Computed values

Compound & Space group & System & Functional & Result & experiment \\
\hline
MgSn2S2Se & I4mm & on the lattice of MgPb2S2Se & DFT-r2SCAN & theoretical smallest direct gap 0.634 eV & - \\
monoclinic ordered In0.2Ga0.8P & Cm, No. 8 & lattice fixed to that of InGa4As5 & revPBE0 & theoretical smallest direct gap 2.038 eV & - \\
trigonal Hf2TiSSe5 & P3m1, No. 156 & +1.5% biaxial strain in (0001), no Poisson relaxation & HSE06+D3 & theoretical smallest direct gap 0.915 eV; energy relative to the unstrained cell 5.192 meV/atom; mean in-plane stress, positive in tension 2.222 GPa & - \\
monoclinic Ca2HgO2I2 & C2/m, No. 12 & - & DFT-r2SCAN & theoretical smallest direct gap 3.108 eV & - \\
C24H20ClNO2Te2 & P-1 & - & HSE06+D3(BJ) & theoretical smallest direct gap 1.367 eV & - \\
triclinic C10H4N2S2 & P-1, No. 2 & (010) biaxial strain, ε = -1% & HSE06+D3 & theoretical smallest direct gap 3.010 eV; hole mass (harmonic mean over directions) 2.050 m_e & - \\
monoclinic C4H7I2NS2 & Cc, No. 9 & uniaxially strained by +2.4% along [010], zero transverse strain & DSH+SOC & theoretical smallest direct gap 4.134 eV & - \\
Ba2HfZrF12 & C222 & - & WC & theoretical smallest direct gap 6.657 eV & - \\
C12H10Cl2HgN2O4 & P-1 & -1.5% biaxial strain in the (001) plane & r2SCAN+D3(BJ) & theoretical smallest direct gap 2.475 eV & - \\
β-silver gallium oxide & - & - & DFT-PBEsol & theoretical smallest direct gap 0.312 eV & band gap 2.1 eV (β) \\
ZnMoO4 & Cmcm & - & DFT-HSE06 & theoretical smallest direct gap 5.186 eV & ZnMoO4 (wolframite, P2/c): band gap 3.22 eV \\
La2SiO5 & C2/c & +3% biaxial strain in the (001) plane & DFT-HSE06 & theoretical smallest direct gap 5.543 eV & - \\